{"formula": "3C-silicon carbide", "case": "Mg_{C}, charge state +4, off-site Mg (interstitial–vacancy-like), free-carrier scattering neglected, defect concentration 1×10²⁰ cm⁻³", "xc": "HSE06 (partly with r²SCAN force constants) + T-matrix and Boltzmann transport", "remark": "the same calculation in r2SCAN missed its lab check on dopants that give free carriers; the defect's scattering is probably a little low; may not be converged in the phonon mesh; from a small supercell, whose images affect the defect strongly", "reduction of the lattice thermal conductivity at 300 K [%]": 66, "added thermal resistivity at 300 K [m K/kW]": 3.6}